First-principles data

Ba8Ni6N7 (C2/c), (010) slab, terminated by 2 Ba over 2 N by r2SCAN => WF 2.30 eV